First-principles data

Q: What does HISS give for a vacant indium site near the boundary between the Al₂O₃ overlayer and arsenic-terminated In₀.₅Ga₀.₅As(001) (8.4 Å into the In0.5Ga0.5As from interface 2, the lower As-terminated (001) face of In0.5Ga0.5As against Al2O3, at a site bonded to 4 As) (remark: one site in one model; a metastable level in HSE06; the defect moves or rebonds away from this site; the same calculation in HSE06 missed its lab check)?
A: The E(+3/+2) − EV, with EV of In₀.₅Ga₀.₅As is 0.46 eV.